Calculated properties

compound; space group; functional; remark; result
RuSi4P4; P1, triclinic; r²SCAN; -; enthalpy of formation -0.41 eV per atom
InZn2AgTe4; I-42m, tetragonal; HSE06; -; "κ_lat (a axis, 300 K, HSE06 BTE) 4.30 W m-1 K-1; lattice thermal conductivity along the b axis at 300 K from the Boltzmann transport equation with HSE06 4.30 W m-1 K-1; phonon thermal conductivity along c at 300 K from Boltzmann transport calculations with the HSE06 hybrid functional 4.23 W m-1 K-1; phonon mean free path at 50% cumulative lattice thermal conductivity at 300 K (BTE, HSE06) 128.0 nm; orientation-averaged phonon thermal conductivity at 300 K excluding phonon-isotope scattering (BTE with the HSE06 hybrid functional) 4.32 W m-1 K-1; 4ph share of heat-carrying phonon scattering at T = 300 K in HSE06 19.5 %"
scandium aluminate perovskite; Pnma, orthorhombic; Boltzmann equation in r²SCAN; -; "fraction of the phonon thermal conductivity carried by interband tunneling at 300 K (r2SCAN BTE) 5.56 %; max/min LTC anisotropy at 300 K (DFT-r2SCAN + BTE) 1.17; lowest directional κL at 300 K (r2SCAN) 10.78 W m-1 K-1; mean phonon Γ/ω at 300 K (r2SCAN BTE) 1.21 %; average κL at 300 K (BTE, r2SCAN) 11.67 W m-1 K-1"
D-type erbium disilicate; -; HSE06; 4f levels left out; calculated direct band gap 6.81 eV
LaRuSi; P4/nmm; r²SCAN; -; magnetization M 0.00 μ_B/atom
GaBiTe; Pnma, orthorhombic; HSE06; -; calculated direct band gap 1.04 eV
γ-Rh2SrAs2; -; r²SCAN; -; "D_calc 7.38 g/cc; energy above the convex hull of competing phases 7 meV per atom; cohesion energy 4.57 eV per atom; total DOS at the Fermi energy 0.60 per eV per atom"
zircon-type NbBO4; -; r²SCAN, from the elastic constants; -; "polycrystalline longitudinal sound velocity 9.68 km s⁻¹; polycrystalline shear wave velocity vs 5.49 km s⁻¹; Debye characteristic temperature from elastic data 868 K"
Ni2YGe3; I4/mmm, tetragonal; r²SCAN; -; magnetization M 0.00 μ_B/atom
AlHg2AgS4; I-4, tetragonal; r²SCAN+rVV10; -; "shear modulus of elasticity 16 GPa; E-modulus 44 GPa"
Ti3SiN2; P63/mmc; r²SCAN; -; "r2SCAN resistivity of a square wire of width 8 nm at 300 K, including any spin-orbit correction 65.4 μΩ-cm; τ_Drude(300 K) 9.23 fs; r2SCAN Ziman electron-phonon resistivity at 77 K, SOC-corrected where applicable 3.96 μΩ-cm; unscreened plasma frequency ωp from the r²SCAN functional 3.17 eV; d ln ρe-ph/dT at T = 300 K (r2SCAN, SOC-corrected where applicable) 0.447 % per K; resistivity anisotropy ρ_max/ρ_min (r2SCAN, with any spin-orbit correction) 1.24"
ScSb3Te6(0001) surface; R-3m, rhombohedral; r²SCAN+rVV10; -; ionisation energy 5.35 eV